DFT results

| compound | space group | functional | Drude plasma energy ħΩ_p [eV] | rms band velocity at the Fermi level [×10⁵ m/s] | resistivity–mean free path product (ρλ) [×10⁻¹⁶ Ω m²] | lowest Drude plasma frequency [eV] | plasma frequency along the direction where it is highest [eV] | ρ × λ (best axis) [×10⁻¹⁶ Ω m²] |
|---|---|---|---|---|---|---|---|---|
| Zr3GaC2 | P63/mmc | r²SCAN | 3.63 | 5.85 | 22.1 | 1.63 | 4.30 | 16.0 |